Computed values

Formula	Space group	Method	Remark	Formation enthalpy [eV atom⁻¹]
CoPtNi	P3m1	optB88-vdW	doubtful: it includes the strain energy of another functional's geometry	0.0
YGaBN₃	P3m1, no. 156	SevenNet-l3i5 (machine-learned potential)	-	-0.4
TaWCo4	F-43m	DFT-r2SCAN	doubtful: it includes the strain energy of another functional's geometry	0.0
TiCSi₂O₈	C2, no. 5	PW91	doubtful: it includes the strain energy of another functional's geometry	-2.4
D019 AlMg₃	-	DFT-r2SCAN	-	0.0
ordered Sc₀.₅Al₀.₅N	P4/mmm, no. 123	DFT (LDA)	-	-2.1
SnSSe	C2	revPBE+D3	doubtful: it includes the strain energy of another functional's geometry	-0.4
Al₂Ga₂Bi₂Se₉	Pbam, no. 55	MACE-MPA-0 (machine-learned potential)	-	-0.5